DFT results

Crystal & Symmetry & Case & Functional & Remark & Result \\
\hline
Hf₂GaBi₃ & P4̄m2, tetragonal & -1.5% equibiaxial strain in (001) & HSE & - & electronic density of states near the Fermi level (within about 0.2 eV) 0.307 states/eV per atom; strain energy 6.601 meV atom⁻¹; average in-plane stress (tensile positive) -3.041 GPa \\
RaP₂O₆ & P3̄1m, trigonal & in the RaAs₂O₆ lattice & r2SCAN+D3(BJ) & - & lowest optical phonon frequency at Γ (imaginary shown as negative) 80.25 1/cm; direction-averaged optical dielectric constant 3.190; static refractive index n(0) averaged over directions 1.786; optical anisotropy Δn (ne − no) -0.084 \\
RbAsCl₃F & P1, triclinic & -4.5% biaxial (001) strain at constant perpendicular cell length & GGA-PBEsol & doubtful & smallest first-neighbour distance of fluorine 1.768 Å; longest F–X distance (X = first-shell neighbor) 1.768 Å \\
TiSnTe₄ & P3m1, trigonal & -0.75% equibiaxial strain in (0001) & r2SCAN+rVV10 & - & strain perpendicular to the (0001) plane 1.167 % \\
RaMgPH & P3m1, trigonal & -0.5% equibiaxial strain in (0001) & HSEsol & without LO-TO splitting & highest optical phonon frequency at Γ 1007 1/cm \\
CdZn₂Se₃ & Imm2, orthorhombic & at p = 1 GPa & GGA-PBEsol & - & lowest optical phonon frequency at Γ (imaginary shown as negative) 47.80 1/cm \\
Na4Be4AsP3 & I4mm & at 6 GPa & MVS & - & calculated E_gap 2.19 eV \\
CdAlNO & Pmc2₁, orthorhombic & - & r2SCAN+D3(BJ)-ATM & - & volume 12.7 Å³/atom \\
CoPdP & P4/nmm & - & HSE & - & electronic density of states near the Fermi level (within about 0.2 eV) 0.164 states/eV per atom \\
MnCo₄InGa₂ & Pmmm, orthorhombic & - & SevenNet-l3i5 (machine-learned potential) & doubtful: it relaxed to a cell whose proportions differ from the given one's by over 8% & lowest optical phonon frequency at Γ (imaginary shown as negative) 59.93 1/cm \\
ordered Mg₂In₀.₅Ga₀.₅NbN₄ & Pm, monoclinic & - & r²SCAN & - & volume 13.2 Å³/atom \\
VNi & P2/m, monoclinic & in the VRh lattice & HSE & - & electronic density of states near the Fermi level (within about 0.4 eV) 0.862 states/eV per atom; highest phonon frequency at q = 0 for the cell used in the calculation 223.9 1/cm \\